clean W(110) surface, reaction Hf(NMe2)4 → Hf(NMe2)3* + NMe2* (Hf(NMe2)4 = tetrakis(dimethylamido)hafnium) at a full inhibitor layer of ethanethiol (bound by EtSH → C2H5S* + ½ H2; 6.1 per nm²), less one molecule per cell,, simulation cell cross-section 1.48 nm²; rev-vdW-DF2//r2SCAN+rVV10 (remark: not checked against measurements); adsorbed-product state energy with respect to the isolated reactants 0.89 eV
a-InGaZnO4 (cooling rate 270 K/ps), Ga atom (bonded to 4 O; 3.81 Å from the defect) at an O vacancy holding one H (charge +1; as H on metal; the missing O was bonded to 2 In and 2 Ga; nearest metals Ga at 1.8 Å, In at 2.1 Å, Ga at 2.3 Å, In at 2.5 Å and In at 3.6 Å); HSE06 on r2SCAN geometries (remark: such values missed their lab check; a learned potential made the glass); ⁷¹Ga NMR quadrupolar coupling parameter C_Q 19.8 MHz